Computed values

Compound	Space group	Case	Theory	Remark	Result	lab value
aurous bromide (AuBr)	-	Se dopant on a Br site in a sheet, sublattice concentration 1/18	HSE06	doubtful: the cells may be in different spin or electronic states, so their differences needn't come from the stated change	calculated widest band gap in the vicinity of the Fermi level 2.280 eV	-
ordered Sn$_{0.125}$Si$_{0.875}$C	No. 156	-	rSCAN	-	calculated widest band gap in the vicinity of the Fermi level 1.218 eV; calculated energy gap between occupied and unoccupied states 1.218 eV	-
MgMnZn$_{2}$Cl$_{8}$	-	2D slab	PBE0	-	calculated widest band gap in the vicinity of the Fermi level 5.614 eV; calculated energy gap between occupied and unoccupied states 5.614 eV; maximum atom-resolved spin moment 4.498 Bohr magnetons	-
Sn$_{2}$GeSiO$_{8}$	No. 82	-	r2SCAN+D3(BJ)	-	calculated widest band gap in the vicinity of the Fermi level 2.328 eV; calculated energy gap between occupied and unoccupied states 2.328 eV	-
K$_{4}$SrSe$_{2}$F$_{2}$	No. 123	-	PBEsol+D3	doubtful: it relaxed to a cell whose proportions differ from the given one's by over 8%	calculated widest band gap in the vicinity of the Fermi level 0.962 eV; calculated energy gap between occupied and unoccupied states 0.962 eV	-
ordered Ga$_{0.6}$Al$_{0.4}$As	No. 160	neutral Ga vacancy (site 2 of 3), simulation box of 40 atoms	r2SCAN	-	calculated widest band gap in the vicinity of the Fermi level 0.804 eV; calculated energy gap between occupied and unoccupied states 0.000 eV	Ga0.6Al0.4As (alloy, F-43m): band gap = 1.92 eV (film, 296 K, band-edge photoluminescence peak energy, composition by AES)
Ca$_{2}$AsCl	No. 156	neutral Ca vacancy (4-fold site), (0001) biaxial strain ε = +1.5% (indexed on the ordered crystal's axes), 36 atoms per cell	PBE+D4	doubtful	calculated widest band gap in the vicinity of the Fermi level 1.516 eV	-
SbSI	Pnma	-	PBE+D3(BJ)	-	calculated widest band gap in the vicinity of the Fermi level 1.549 eV; calculated energy gap between occupied and unoccupied states 1.549 eV	optical gap = 1.95 eV (paraelectric, 300 K, optical absorption edge)